## an O vacancy near the interface of orthorhombic Hf0.5Zr0.5O2(100) on amorphous SiO2, 1.8 Å into the orthorhombic Hf0.5Zr0.5O2 from interface 1
HSE06 hybrid DFT results
remark: one site in one model; one charge is only metastable; the defect moves or rebonds away from this site; this method missed its lab check
ε(+2/+1) − E_VBM (orthorhombic Hf0.5Zr0.5O2): 5.91 eV

## O vacancy with 2 N in place of 2 O beside it near the interface of orthorhombic Hf0.5Zr0.5O2(100) on amorphous Al2O3, 0.0 Å into the amorphous Al2O3 from interface 1
r2SCAN meta-GGA results
remark: one site in one model; a metastable level in HSE06; involves a charge at which two N have bonded as N2 or its anion; includes a wider rearrangement of the stack; the same calculation in HSE06 missed its lab check
ε(+5/+4) − E_VBM (orthorhombic Hf0.5Zr0.5O2): 1.30 eV
ε(+4/+3) − E_VBM (orthorhombic Hf0.5Zr0.5O2): 1.90 eV
ε(+3/+2) − E_VBM (orthorhombic Hf0.5Zr0.5O2): 1.15 eV
ε(+2/+1) − E_VBM (orthorhombic Hf0.5Zr0.5O2): 3.31 eV